Within HSE06, Zr4GaZnC2 (space group P-6m2) is found to have a formation enthalpy of -0.75 eV/atom.

ordered Zn0.25Cd0.25Hg0.5S (space group I-4) was studied in evGW0@r2SCAN, where its calculated bandgap energy equals 1.40 eV.

Within r2SCAN, ordered ZnS0.25Te0.75 (space group R3m) is found to have an a-axis length of 4.206 angstrom, a lattice constant c of 41.12 angstrom, a mass density of 5.348 g cm⁻³ and a mean nearest-neighbour (NN) spacing of 2.526 angstrom.

Sc2SbS (space group R-3m) was studied in PBEsol, where its electron-phonon resistivity at 300 K equals 36.7 micro-ohm cm.

PtGeSi (space group P4/nmm) was studied in SevenNet-0 (machine-learned potential), where its lowest zone-center optical phonon frequency (negative if imaginary) equals 77.31 cm^-1.

GaAlB2P4 (space group Cm) was studied in PBEsol, where its polycrystalline P-wave velocity equals 8.278 km s⁻¹, its polycrystalline transverse sound velocity equals 4.959 km s⁻¹ and its Debye temperature (elastic) equals 655.7 K.

ordered Mg0.25Cd0.25Hg0.5Se (space group Pm) was studied in PBEsol (remark: without LO-TO splitting), where its top zone-centre optical mode equals 273 cm^-1.

Within r2SCAN, HfFe5 (space group F-43m) is found to have a near-Fermi-level density of states (DOS, window half-width ≈ 0.2 eV) of 0.366 states/eV per atom, a spin polarization around the Fermi energy of -26.86 % and a highest spin moment of any atom of 3.037 μ_B.